First-principles data

tetragonal Y₄FeRuNi₂ in I4/mmm, No. 139 | PBEsol | energy of formation -0.2 eV per atom
tetragonal Pb₃Si₅ in I4̄2m, No. 121 | LDA (remark: doubtful: it includes the strain energy of another functional's geometry) | energy of formation 0.4 eV per atom
tetragonal YNi₂Cu₄ in I4/mmm, No. 139 | SevenNet-l3i5 (machine-learned potential) | energy of formation -0.2 eV per atom
tetragonal MgAl₂Te₄ in P4̄2m, No. 111 | r²SCAN | density 4.276 g/cm³ | mean distance to the nearest neighbour 2.669 Å | lattice constant a 5.987 Å | lattice constant c 6.378 Å | mean distance from the Al site to its 4 nearest neighbours 2.650 Å
hexagonal Hf₂CSb in P6₃/mmc, No. 194 | MACE-MPA-0 (machine-learned potential) | volume 17 Å³ per atom
orthorhombic HfNb₂TaC₄ in Pmmm, No. 47 | PET-MAD-S 1.6 (machine-learned potential) | bulk modulus 257 GPa
orthorhombic MgHfZnGa in Pmmm, No. 47 | MACE-MPA-0 (machine-learned potential) | lowest optical phonon at the zone centre (negative if imaginary) 104.7 cm⁻¹
rhombohedral ScAuS₂ in R3m, No. 160 | PBEsol | energy of formation -1.1 eV per atom